{"formula": "gaseous HfCp(OMe)", "case": "name: (cyclopentadienyl)(methoxo)hafnium", "xc": "ωB97M-V//ωB97X-D3(BJ)", "remark": "spin-contaminated", "singlet–triplet electronic energy gap (ET − ES) [eV]": 0.38}
{"formula": "interstitial H near the a-HfO2/a-In2O3 interface", "case": "d = 0.5 Å from interface 2 into a-HfO2, bonding: 1 O (q = +1), 2 In (q = -1)", "xc": "HSE06", "remark": "one site in one model; one charge is only metastable; its depth differs with its charge; this method missed its lab check; includes rebonding", "ΔQ between the relaxed geometries of charge states +1 and -1 [amu^½ Å]": 16.5}
{"formula": "Al on W's site in a stack of orthorhombic Hf0.5Zr0.5O2 between W(001) electrodes", "case": "electrode surface layer at interface 1, local coordination 2×Hf + 8×W, areal concentration 7.5×10¹³ cm⁻²", "xc": "r2SCAN", "remark": "one site in one model; another form of the defect shifts it differently; the oxide holds a little charge at the Fermi level; only its sign was checked against measurements", "ΔΦe, positive for increasing effective work function [eV]": -0.09}
{"formula": "Al0.75Sc0.25N (wurtzite), Si content 12.5% of cation sites, compensating cation vacancies 4.17% of cation sites", "case": "0 GPa, Al28Sc12Si6N48 quasirandom supercell, single configuration, one polar domain", "xc": "r2SCAN", "remark": "not checked against measurements", "elastic stiffness coefficient c11 (Voigt notation) [GPa]": 311, "elastic stiffness coefficient c12 (Voigt notation) [GPa]": 139, "elastic stiffness coefficient c13 (Voigt notation) [GPa]": 112, "elastic stiffness coefficient c33 (Voigt notation) [GPa]": 249, "elastic stiffness coefficient c44 (Voigt notation) [GPa]": 105}
{"formula": "[Ni(HPO4)(H2O)5] in water", "case": "octahedral, triplet, ligand bound by 1 phosphoryl O, protonated at phosphoryl O; ligand, in any protonation state: phosphate", "xc": "ωB97M-V/SMD//B3LYP-D4 with no outer waters", "energy of the highest occupied molecular orbital [eV]": -9.566, "lowest virtual orbital energy εL (possibly a diffuse state) [eV]": 0.557, "solvation energy from a continuum solvent model [kJ mol⁻¹]": -284.3, "magnitude of the dipole moment [D]": 21.46}
{"formula": "the reaction Co(tmeda)* → Co* + tmeda* on Co/Si-terminated CoSi(100)", "case": "tmeda: tetramethylethylenediamine", "xc": "optB88-vdW//rev-vdW-DF2", "remark": "the same calculation in rev-vdW-DF2 missed its lab check; DFT didn't follow the whole path", "forward activation barrier from the adsorbed reactant [eV]": 1.28}
{"formula": "bare tungsten(110)", "case": "tetraisopropoxohafnium adsorbed on a full inhibitor layer of acetylacetone (enol) (bound by Hacac → C5H7O2* + ½ H2; 2.7 per nm²), less one molecule per cell,, 1.48 nm² periodic slab, gas held at 10 Pa", "xc": "transition-state theory on rev-vdW-DF2//r2SCAN+rVV10", "remark": "not checked against measurements; with estimated vibrations", "log10 of the equilibrium fractional coverage by the intact molecule at 250 °C, ignoring reactions": -9.0}
{"formula": "α-cristobalite SiO2(101) with 4.9 single Si-OH groups per nm²", "case": "etch step (*O)2SiF2 + HF(g) → (*O)SiF3 + *OH (HF breaking the Si-O back bond; once the site has reacted with 1 HF), 1.63 nm² surface cell", "xc": "RPBE//r2SCAN+rVV10", "remark": "not checked against measurements", "binding energy of the reactant on the surface before reaction (negative if bound) [eV]": -0.35, "reaction energy ΔEr from the isolated reactants to the product [eV]": 0.04, "ΔE (separated reactants → product, best site) [eV]": -0.29}
{"formula": "Mo atom inserted into amorphous Ga2O3", "case": "ensemble mean over amorphous models, lowest-energy site in each", "xc": "DD-PBE0 on r2SCAN geometries", "remark": "not checked against measurements; a learned potential made the glass; an electronic state is unsure", "ε(4+/3+) − Ev [eV]": 2.60}
{"formula": "2H-WSe2", "sg": "P63/mmc", "case": "Cl on Se's site next to O on Se's site, 2H polytype, at the measured lattice, charge +1", "xc": "r2SCAN", "remark": "such values missed their lab check, which had only other elements", "initial-state chemical shift of the W 4f binding energy with respect to the defect-free host, averaged over 3 atoms located 1.8 Å from the center of the defect [eV]": 0.96, "initial-state chemical shift of the Se 3d binding energy with respect to the defect-free host, averaged over 6 atoms located 3.5 Å from the center of the defect [eV]": 0.45, "initial-state chemical shift of the Se 3d binding energy with respect to the defect-free host, averaged over 5 atoms located 3.8 Å from the center of the defect [eV]": 0.44}
{"formula": "FeB-structured TiSi(010) on both sides of 7.7 O atoms per square nanometre", "case": "layers listed bottom to top, close-packed directions aligned", "xc": "RPBE", "remark": "the same calculation in r2SCAN missed its lab check; an idealized interface; the parted faces rebuild", "work of separation at the weakest cut [J m-2]": 1.47}
{"formula": "amorphous indium gallium zinc oxide with an atomic ratio of In:Ga:Zn = 1:1:4", "case": "O atom (bonded to 2 In, 1 Ga and 1 Zn; 2.72 Å from the defect) at an O vacancy (charge 0; the missing O was bonded to 1 In, 1 Ga and 1 Zn; nearest metals Ga at 1.4 Å, In at 1.8 Å, Zn at 2.5 Å, In at 3.5 Å and In at 3.5 Å)", "xc": "r2SCAN", "remark": "such values missed their lab check; a learned potential made the glass", "NQCC C_Q for ¹⁷O [MHz]": 2.40, "ηQ": 0.42}